{"compound": "a free-standing (001) film of 6 cation layers cut from tetragonal (P42/nmc) HfO2", "system": "indexed on a 3.6 × 3.6 × 5.2 Å cell, with 2 × (O added as a peroxide) on each face per 25 Å² cell", "method": "HSE06 on r²SCAN+rVV10 geometries", "remark": "not checked against measurements; it may have no barrier to the lower form; only metastable", "E_surf (mean of both faces, relative to the crystal and free O2 at 0 K) [J/m²]": 2.0, "energy with respect to the bulk monoclinic (P21/c) phase and isolated O2 at 0 K [meV per cation]": 692.2, "surface peroxide formation energy E_f per extra O atom (bare slab reference, O2 reservoir, negative if favorable) [eV]": 0.558, "absolute difference in E_vac between the top and bottom surfaces [eV]": 1.64, "ionisation potential shift relative to the clean slab (measured from the bulk valence band maximum, averaged over the two faces) [eV]": 0.39}
{"compound": "isolated slab with 6 metal-atom layers built from bulk P21/c ZrO2 in the (001) orientation", "system": "HCl coverage of 2 per 27 Å² on each side", "method": "HSE06 on r²SCAN+rVV10 geometries", "remark": "not checked against measurements", "E_surf (mean of both faces, relative to the crystal and free HCl at 0 K) [J/m²]": -0.1, "energy with respect to the bulk monoclinic (P21/c) phase and isolated HCl at 0 K [meV per cation]": -25.0, "ΔE per adsorbed HCl with respect to the clean film (negative when adsorption is favored) [eV]": -1.312}
{"compound": "a free-standing (111) film of 2 cation layers cut from polar orthorhombic (Pca21) Hf0.5Zr0.5O2", "system": "polar axis c, Hf and Zr in alternate planes, with 1 × (OH⁻ added on the positive face and H⁺ added on the negative face) per 45 Å² cell", "method": "HSE06 on r²SCAN+rVV10 geometries", "remark": "not checked against measurements", "E_surf (mean of both faces, relative to the crystal and free H2O at 0 K) [J/m²]": 0.9, "energy with respect to the bulk monoclinic (P21/c) phase and isolated H2O at 0 K [meV per cation]": 728.3, "parent bulk phase energy with the monoclinic (P21/c) bulk set to zero [meV per cation]": 66.5, "H2O uptake energy of the bare film, normalised to the number of charge pairs placed on its faces (negative if favourable) [eV]": -1.423}